Computed values

crystal; space group; system; method; result
tetragonal Mg30NaO32Y; P4/mmm; (001) surface plane; r²SCAN; surface energy σ 1.0 J/m^2
orthorhombic O7Sr3Zr2; Ccce; -; r²SCAN; formation energy per atom -3.5 eV atom⁻¹
monoclinic Na6Se7Si2; C2/c; -; r²SCAN; formation energy per atom -1.1 eV atom⁻¹
triclinic NNi4P8; P1; spin-restricted; r²SCAN; "density ρ 4.75 g/cc; energy of cohesion 4.13 eV atom⁻¹; electronic density of states at the Fermi level N(E_F) 0.252 per eV per atom"
trigonal BaCaN8V4; P-31m; -; r²SCAN; mean atomic volume 14 Å^3/atom
BeGa2SiN4; I-42m; -; HSE06; "theoretical E_g (direct) 4.86 eV; theoretical energy gap including spin-orbit interaction 4.68 eV"
defect chalcopyrite Ga2S4Zn; -; -; r²SCAN; r2SCAN-calculated ε_inf 5.51
cubic MnO4Sc2; Fd-3m; (311) surface plane; r²SCAN; surface energy σ 1.5 J/m^2